Simulation summary

hexagonal GaP ([11-20] axis strained by +2.4%, remaining dimensions unchanged) was studied in LDA, where its hole mass (harmonic mean over directions) equals 0.233 m_e, its energy relative to the unstrained cell equals 5.826 meV/atom and its uniaxial stress, positive in tension equals 3.859 GPa. Experimentally, unstrained GaP (zincblende, F-43m) has a hole mass of 0.5 m_e (300 K).

3C-GeC (+2% biaxial strain parallel to (001)) was studied in PBEsol (remark: without LO-TO splitting), where its highest zone-center phonon equals 642 cm-1.

NiCo2FeB2 in Fmm2 (-3% biaxial strain parallel to (100)) was studied in TPSS, where its volume equals 8.4 Å³/atom.

Within PBE+D3(BJ), Bi2Sc2S3 in R-3m (same cell size and shape as Sc2Bi2Se3) is found to have a mean distance to the nearest neighbour of 2.657 Å and a mean distance from the S site to its first shell of neighbours of 2.688 Å.

Within PBE+D3(BJ), InS in P63/mmc (starting from the NiAs-type structure) is found to have a density of 5.494 g/cm³, a mean distance to the nearest neighbour of 2.820 Å, a lattice constant a of 3.819 Å, a lattice constant c of 7.030 Å and a shortest distance from In to another atom of 2.820 Å. In experiments on InS (orthorhombic, Pnnm), the density is 5.2 g/cm³ (298 K).

Ga3Co20C6 in Fm-3m was studied in PBE, where its computed gap between filled and empty bands at the mesh's k-points, which can be wider than the band gap (0 if under 0.1 eV) equals 0.00 eV.

ZrTiSn2Te8 in P2/m was studied in LDA, where its volume equals 29.5 Å³/atom.

A 2D slab of Bi4Sb2Te9 (under an in-plane biaxial strain of -0.5%) was studied in PET-OMat-S+D3(BJ) (machine-learned potential), where its energy relative to the unstrained cell equals 0.329 meV/atom and its mean in-plane stress, positive in tension equals -0.322 N/m.

Within PBE, Mo2NbTi in C2/m (remark: without LO-TO splitting) is found to have a highest zone-center phonon of 252 cm-1.

A sheet of Ti4SeS7 (+1.5% uniaxial strain along a shortest lattice vector, other dimensions held) was studied in PBEsol (remark: doubtful: the cells may differ in a second way, such as a distortion that only some of them made, so their differences needn't come from the stated change), where its mean distance to the nearest neighbour equals 2.381 Å, its shortest distance from Se to its first shell of neighbours equals 2.476 Å and its longest distance from Se to its first shell of neighbours equals 2.596 Å.

Within AM05, VMnP2 in P-3m1 is found to have a density of states within about 0.2 eV of the Fermi level of 0.754 states/eV per atom, a mean Fermi velocity of 2.456 10⁵ m/s, a spin polarisation near the Fermi level of 12.92 % and a largest spin moment on one atom of 1.368 μB.

GaIn2As3 in Cmcm (at 6 GPa) was studied in PBE, where its density equals 7.008 g/cm³, its mean distance to the nearest neighbour equals 2.677 Å and its mean distance from the In site to its 5 nearest neighbours equals 2.759 Å.

Within WC, Ga5P2As2Sb in Imm2 (remark: doubtful: it includes the strain energy of another functional's geometry) is found to have a formation energy of -0.27 eV/atom.

Within PBEsol, Ga5AlP3As3 in Cm (-2% uniaxial strain along [100]) is found to have a volume of 21.2 Å³/atom.

Within r2SCAN, TaWO4 in I-4m2 is found to have a volume of 11.2 Å³/atom.

Within r2SCAN, Pb10S9Se in C2/m (+3% uniaxial strain along [001]) is found to have a computed smallest direct gap of 0.673 eV.